First-principles data

We ran DFT (PBEsol) on K3NaH4 in Pm-3m and found that its V/N is 20 Å³/atom.
When Sr4Ag4TeS3Br4 in I4mm is calculated with DFT (r2SCAN), the V/N is 26 Å³/atom.
When the (010) surface of InGa3P2As2 in Cm (4.0 Å film) is calculated with BLYP+D3 (remark: doubtful: it includes the strain energy of another functional's geometry), the surface energy σ is 0.7 J/m2.
We ran N12-SX on the point defect Bi_Ge in Cu7Ge in Fm-3m (1 out of 4) (remark: doubtful) and found that its density of electronic states g(E) within roughly 0.4 eV on either side of the Fermi level is 0.225 states/eV per atom.
When a (001) slab of WRu2 in I41/amd (11.7 Å thin film) is calculated with PBEsol+DMFT, the largest paramagnetic-state d-shell local moment at long times is 0.115 μ_B, the maximum short-time (τ = 0) d-shell moment is 1.561 μ_B and the quasiparticle mass enhancement factor m*/m_b is 1.139.
When the point defect As_O (site 3 of 3) in La3SnO3 in P-1 (1 out of 12) is calculated with BEEF-vdW, the density of electronic states g(E) within roughly 0.4 eV on either side of the Fermi level is 0.220 states/eV per atom.
We ran EV93 on Zr substituting for Bi in Bi2O2S in C2/c (1 in 16) and found that its calculated width of the largest electronic gap close to E_F is 1.707 eV and its calculated ε(lowest unoccupied) − ε(highest occupied) is 0.000 eV.
When a (100)-oriented slab of CaSn4Se6 (ca. 9 Å thick, in the ordered crystal's own setting) is calculated with DFT (r2SCAN), the work function φ is 4.9 eV.